Calculated properties

H interstitial in low-density amorphous InGaZnO₄ (5.24 g/cm³) (168-atom model no. 1) was studied in HSE06 (relaxed in HSE06) (remark: a learned potential made the glass; not checked against measurements; the RPA puts such levels lower in energy), where its E_CBM − ε(+1/-1) for the lowest-energy site at each q (hydride only at q = -1) equals -0.34 eV and its E_CBM − ε(+1/-1), each charge state in its own ground-state site equals 0.12 eV.

self-trapped holes (a peroxide at charge +2) in amorphous In-Ga-Zn oxide (In:Ga:Zn = 1:1:4) (on atoms within a few Å of an O site at the top of the valence band, originally bonded to Zn at 1.86 Å, Zn at 1.89 Å, In at 1.97 Å) was studied in DD-PBE0 (remark: a learned potential made the glass; not checked against measurements, and a related check on crystals missed; one site in one model), where its (0/2+) transition level below the conduction band equals 2.43 eV and its (0/2+) transition level above the valence band equals 0.86 eV.

Within r2SCAN, substitutional F at the O site in a-InGaZnO with In:Ga:Zn = 2:3:1 (at an O site with original In–O bond lengths of 2.05, 2.08 and 2.11 Å) (remark: a learned potential made the glass; not checked against measurements; one site in one model; the ion has left its site, so it's more like an interstitial near a neutral vacancy) is found to have a (1-/1+) transition level below the conduction band of -1.10 eV.

interstitial O in amorphous In-Ga oxide (In:Ga = 1:2) (at a site where it rests at charge 0 as a peroxide ion, with O bonded to Ga at 1.91 Å, Ga at 1.94 Å, and O bonded to Ga at 1.99 Å, Ga at 2.03 Å) was studied in DD-PBE0 (remark: a learned potential made the glass; not checked against measurements, and a related check on crystals missed; one site in one model), where its (2-/0) transition level below the conduction band equals 1.44 eV and its (2-/0) transition level above the valence band equals 2.56 eV.

Within r2SCAN, the Cl_O defect in a-In-Zn-O (In/Zn = 1/1) (parent site O, CN = 4: Zn (1.93 Å), In (2.11, 2.13, 2.62 Å)) (remark: a learned potential made the glass; not checked against measurements; one site in one model; includes a lasting rearrangement of the glass; in a larger cell the conduction band may take its electrons) is found to have a (1-/1+) transition level below the conduction band of -1.23 eV.

Within DD-PBE0, missing oxygen atom in amorphous Ga-Zn oxide with an Ga-to-Zn atomic ratio of 1:2 (156-atom model no. 7) (remark: a learned potential made the glass; not checked against measurements) is found to have an E_CBM − ε(+2/0), each charge state in its own ground-state site of 0.53 eV.

V_O defect in amorphous In-Ga-Zn oxide, In/Ga/Zn = 10/1/1 (per-site values, averaged) was studied in HSE06 (remark: a learned potential made the glass; not checked against measurements; the RPA puts such levels lower in energy; leaves out sites that trap nothing, so probably too deep for the whole film; some of its traps are shallow in r2SCAN, and may ionise in a larger cell), where its (0/2+) transition level below the conduction band equals -0.52 eV, its thermodynamic transition level ε(+2/0) measured downwards from the CBM, after any downhill hop in each charge state equals -0.71 eV and its depth of the +2/0 charge-transition level below the conduction-band minimum, same site for both charge states equals -0.27 eV.

oxygen interstitial defect in a-In-Ga-O, In/Ga = 1/1 (local structure when q = 0: peroxide unit, one O bound to Ga/In at 1.90/2.43 Å, the other to In/In at 2.12/2.14 Å) was studied in r2SCAN (remark: a learned potential made the glass; not checked against measurements, and a related check on crystals missed; a single hole may be bound too weakly; one site in one model), where its (1-/0) acceptor level below the conduction band equals 0.49 eV, its (2-/1-) double acceptor level below the conduction band equals 0.75 eV, its (1-/0) acceptor level above the valence band equals 1.04 eV and its (2-/1-) double acceptor level above the valence band equals 0.79 eV.

an O₂ molecule at an interstitial site in amorphous InGaZnO with an In:Ga:Zn ratio of 1:1:2 (site by a void, relaxed structure for q = 0: triplet O₂, zero metal coordination on each O) was studied in HISS (remark: a learned potential made the glass; not checked against measurements, and a related check on crystals missed; one site in one model), where its (2-/0) transition level below the conduction band equals 0.72 eV, its (1-/0) acceptor level below the conduction band equals 0.80 eV and its (2-/1-) double acceptor level below the conduction band equals 0.64 eV.

Within DD-PBE0, interstitial O in amorphous In-Zn oxide (In:Zn = 5:1) (at a site where it rests at charge 0 as a peroxide ion, with O bonded to Zn at 1.95 Å, In at 2.36 Å, and O bonded to Zn at 2.12 Å, In at 2.15 Å) (remark: a learned potential made the glass; not checked against measurements, and a related check on crystals missed; one site in one model) is found to have a (2-/0) transition level below the conduction band of 0.58 eV and a (2-/0) transition level above the valence band of 1.96 eV.

Within r2SCAN, the N_O defect in a-Ga-Zn-O (Ga/Zn = 1/5) (parent site O, CN = 4: Ga (1.84 Å), Zn (1.96, 2.06, 2.15 Å)) (remark: a learned potential made the glass; not checked against measurements, and a related check on crystals missed; a single hole may be bound too weakly; one site in one model) is found to have a (0/1+) donor level below the conduction band of 1.33 eV, a (1-/0) acceptor level below the conduction band of 1.08 eV, a (0/1+) donor level above the valence band of 0.00 eV and a (1-/0) acceptor level above the valence band of 0.25 eV.

substitutional F at the O site in a-InGaZnO with In:Ga:Zn = 1:3:2 (parent site O, CN = 3: Ga (1.84 Å), Zn (1.88 Å), In (2.22 Å)) was studied in HSE06 (remark: a learned potential made the glass; not checked against measurements; one site in one model), where its (1-/1+) transition level below the conduction band equals -0.46 eV.

substitutional N at the O site in a-InGaZnO with In:Ga:Zn = 5:1:6 (site: O, original coordination: 4 In (1.99, 2.19, 2.20, 2.24 Å)) was studied in HSE06 (relaxed in HSE06) (remark: a learned potential made the glass; not checked against measurements, and a related check on crystals missed; one site in one model), where its (0/1+) donor level below the conduction band equals 0.60 eV, its (1-/0) acceptor level below the conduction band equals 1.43 eV, its (1-/1+) transition level above the valence band equals 1.11 eV, its (0/1+) donor level above the valence band equals 1.53 eV and its (1-/0) acceptor level above the valence band equals 0.70 eV.

Within HSE06, V_O defect in amorphous In-Ga-Zn oxide, In/Ga/Zn = 3/1/2 (168-atom model no. 1) (remark: a learned potential made the glass; not checked against measurements; the RPA puts such levels lower in energy; corrected for the glass's own relaxation) is found to have an E_CBM − ε(+2/0), each charge state in its own ground-state site of -0.66 eV.

N on O's site in amorphous In-Ga oxide (In:Ga = 1:5) (at an O site originally bonded to Ga at 1.83 Å, Ga at 1.95 Å, Ga at 1.95 Å) was studied in HSE06 (relaxed in HSE06) (remark: a learned potential made the glass; not checked against measurements, and a related check on crystals missed; the RPA puts such levels lower in energy; one site in one model), where its (1-/1+) transition level below the conduction band equals 0.80 eV.

hydrogen interstitial defect in a-In-Ga-O, In/Ga = 3/1 (180-atom model no. 6) was studied in DD-PBE0 (remark: a learned potential made the glass; not checked against measurements), where its E_CBM − ε(+1/-1) for the lowest-energy site at each q (hydride only at q = -1) equals -0.67 eV and its E_CBM − ε(+1/-1), each charge state in its own ground-state site equals -0.39 eV.

Within HSE06 (relaxed in HSE06), substitutional N at the O site in a-InGaZnO with In:Ga:Zn = 1:4:1 (on a fourfold-coordinated O site with Ga (1.85, 1.90, 2.13 Å) and Zn (2.20 Å) neighbors in the pristine host) (remark: a learned potential made the glass; not checked against measurements, and a related check on crystals missed; one site in one model; includes a lasting rearrangement of the glass) is found to have a (0/1+) donor level below the conduction band of 0.60 eV, a (1-/1+) transition level above the valence band of 2.03 eV and a (0/1+) donor level above the valence band of 2.30 eV.

F on O's site in amorphous In-Ga-Zn oxide (In:Ga:Zn = 1:2:1) (at an O site originally bonded to Zn at 1.93 Å, Zn at 1.94 Å, Zn at 2.01 Å, Ga at 2.02 Å) was studied in r2SCAN (remark: a learned potential made the glass; not checked against measurements; one site in one model; in a larger cell the conduction band may take its electrons), where its (1-/1+) transition level below the conduction band equals -0.88 eV.

N on O's site in amorphous Ga-Zn oxide (Ga:Zn = 1:1) (at an O site originally bonded to Ga at 1.84 Å, Ga at 1.89 Å, Zn at 1.91 Å) was studied in DD-PBE0 (remark: a learned potential made the glass; not checked against measurements, and a related check on crystals missed; a single hole may be bound too weakly; one site in one model), where its (0/1+) donor level below the conduction band equals 2.12 eV, its (1-/0) acceptor level below the conduction band equals 1.63 eV, its (0/1+) donor level above the valence band equals 2.32 eV and its (1-/0) acceptor level above the valence band equals 2.81 eV.

an O₂ molecule at an interstitial site in amorphous InGaZnO with an In:Ga:Zn ratio of 2:1:2 (cavity-adjacent position occupied in the 0 charge state by spin-triplet O₂, with a 2.32 Å Zn–O bond and the second O uncoordinated by metal) was studied in DD-PBE0 (remark: a learned potential made the glass; not checked against measurements, and a related check on crystals missed; one site in one model), where its (2-/0) transition level below the conduction band equals 0.99 eV.

Within HSE06, a defect of charge +2 consisting of holes self-trapped as a peroxide in non-crystalline Ga₂O₃ (sites at the valence band top, averaged) (remark: a learned potential made the glass; not checked against measurements, and a related check on crystals missed) is found to have a (0/2+) transition level below the conduction band of 2.42 eV and a (0/2+) transition level above the valence band of 1.11 eV.